PBE gives Cs4MnCoS4 [I222] a net magnetization of 0.80 μB/atom.
r2SCAN predicts that the (11-20) surface of Zn4S3Te [P3m1] (3.9 Å film) has a computed energy gap of 3.40 eV.
optB88-vdW predicts that an atomically thin sheet of NbWS4 [Pm] (layer number N = 1) has a computed energy gap of 0.00 eV.
LDA gives a (11-20) slab of CdHgZnS3 [P3m1] (thickness t = 8.2 Å) a CBM depth below vacuum of 4.70 eV.
PBE+D3(BJ) gives ordered HfNCl0.5Br0.5 [R3m] an E_f of -1.93 eV atom⁻¹.
MACE-MPA-0 (machine-learned potential) predicts that a (11-20) slab of PtTe [R-3m] (thickness t = 4.0 Å) has a surface energy of 0.71 J/m2.
r²SCAN+D3(BJ) predicts that a neutral S vacancy in LuSH [P4/nmm] (24-atom cell) (remark: doubtful) has a net magnetic moment of the simulation cell (spin only) of 0.148 μ_B and a maximum local spin moment of 0.004 μ_B.
r2SCAN predicts that a (001) slab of rock-salt YbS [Fm-3m] (thickness t = 11.3 Å) (remark: 4f levels left out) has a CBM depth below vacuum of 2.43 eV.
r2SCAN predicts that a (010) slab of ordered Zr1.5Ti0.5N [Amm2] (thickness t = 15.4 Å) has a density of electronic states g(E) within roughly 0.2 eV on either side of the Fermi level of 0.705 states/eV per atom.
PBE gives the (010) surface of FeNiB2 [Amm2] (8.7 Å film) an average nearest-neighbour interatomic distance of 1.934 angstrom, a height difference between the highest and lowest nuclei in the film of 7.216 angstrom and a minimum atomic pair distance r_min of 1.733 angstrom.
HSE06 predicts that MnTiP2 [P-3m1] has a maximum local spin moment of 3.444 μ_B.
PBEsol predicts that K2TlLi3I3Br3 [Cm] has an εs of 14.1.
optB88-vdW gives Ti3AlN [Pm-3m] a computed energy gap of 0.00 eV.
PBE predicts that the (010) surface of FeTeS [P21/c] (11.8 Å film) (remark: doubtful) has a surface energy of 0.26 J/m2.
PBE gives a (100) slab of NbO2 [C2/m] (thickness t = 6.2 Å) a density of electronic states g(E) within roughly 0.2 eV on either side of the Fermi level of 0.538 states/eV per atom.
PBE predicts that Sn at the Sb position (6-fold site) in GeSb4Te4 [P-3m1] (site fraction 1/16) has a ΔE_sub of -0.59 eV.